Simulation summary

PBEsol run on Ti3TaIr2 in Cmmm, No. 65 (remark: without LO-TO splitting) finished: highest phonon wavenumber at q = 0 (without LO–TO splitting) = 295 cm-1
PBEsol run on TaNbN2 in Pmm2 (remark: without LO-TO splitting) finished: highest phonon wavenumber at q = 0 (without LO–TO splitting) = 588 cm-1